Computed values

dissociation of adsorbed RuO3 into adsorbed RuO2 and O on Ru(10-15); optB88-vdW//rev-vdW-DF2 (remark: this method puts whole depositions too far uphill); reaction energy with each species adsorbed separately -0.95 eV
dissociation of adsorbed AlH(N(CH3)3) into adsorbed AlH and adsorbed N(CH3)3 on Mo(110); rev-vdW-DF2 (remark: this method puts whole depositions too far uphill); reaction energy with each species adsorbed separately 0.44 eV
amorphous SiO2 film surface with an areal OH density of 4.1/nm², reaction O-H* + Ru(EtCp)2 → O-Ru(EtCp)* + EtCpH (Ru(EtCp)2 = bis(ethylcyclopentadienyl)ruthenium) at a full inhibitor layer of benzotriazole (bound by benzotriazole + OH* → C6H4N3* + H2O; 2.1 per nm²), 1.45 nm² cell; r2SCAN+rVV10 (remark: not checked against measurements; one patch of a glass that a learned potential made; the separated products may be too high; the slab has a lower form); reaction energy including product desorption, relative to the separated reactants 1.75 eV
formation of HCO* and OH* from HCOOH* on rhodium (111) precovered with CO at an areal density of 9.9 × 10¹⁴ cm⁻², 1.01 nm² cell; RPBE//rev-vdW-DF2 (remark: not checked against measurements); reaction energy with each species adsorbed separately 1.34 eV